| formula | system | method | remark | result |
|---|---|---|---|---|
| thermal ALD of rhodium on Rh(100) with [RhCl(PF3)2]2 as the precursor and O2 as the co-reactant | doses: 10 Pa for 2 s then 100 Pa for 10 s, with 5 s purges | a mean-field microkinetic model on RPBE//rev-vdW-DF2 (worse than guessing on published processes) | this model missed its lab check; saturation is unsure, as dense layers rebuild the surface; no growth of Rh, with solid RhO2 favoured; that may be false, as this functional puts deposition too far uphill | net areal density of Rh atoms added per cycle at 100 °C 0.00 atoms/nm² |
| thermal RhSi ALD (first pulse: Rh(C5H5)(C2H4)2, second pulse: Si<sub>2</sub>H<sub>6</sub>, substrate: Si-terminated RhSi(011), prototype: MnP, axes: b < a < c) | doses: 10 Pa for 2 s then 100 Pa for 10 s, with 5 s purges | a mean-field microkinetic model on r2SCAN+rVV10//rev-vdW-DF2 (worse than guessing on published processes) | this model missed its lab check; the model has no sink for the precursor's carbon, so any that stays limits growth; no growth of RhSi, with solid SiC favoured; that may be false, as this functional puts deposition too far uphill | net areal density of Rh atoms added per cycle at 300 °C 0.13 atoms/nm²; net areal density of Si atoms added per cycle at 300 °C 0.17 atoms/nm² |
| thermal ALD of RhAl on Al/Rh-terminated RhAl(110) from [RhCl(CO)2]2, then AlCl3, then H2 | doses: 10 Pa for 2 s then 100 Pa for 10 s then 100 Pa for 10 s, with 5 s purges | a mean-field microkinetic model on r2SCAN+rVV10//rev-vdW-DF2 (worse than guessing on published processes) | this model missed its lab check; growth from the precursor alone may be false; the model has no sink for the precursor's carbon, so any that stays limits growth; no growth of RhAl; that may be false, as this functional puts deposition too far uphill | net areal density of Rh atoms added per cycle at 100 °C 0.030 atoms/nm² |